Crystal & Space group & Functional & Result \\
\hline
KCaHfSbO6 & F-43m & DFT-r2SCAN & mean Bader charge (K) 0.83 e; mean Bader charge (Ca) 1.67 e; mean Bader charge (Hf) 2.72 e; mean Bader charge (Sb) 3.15 e; mean Bader charge (O) -1.39 e \\
rhombohedral Cs$_{2}$Pd$_{3}$ScF$_{12}$ & R-3m, #166 & DFT-r2SCAN & mean Bader charge (Cs) 0.95 e; mean Bader charge (Pd) 1.44 e; mean Bader charge (Sc) 2.24 e; mean Bader charge (F) -0.70 e \\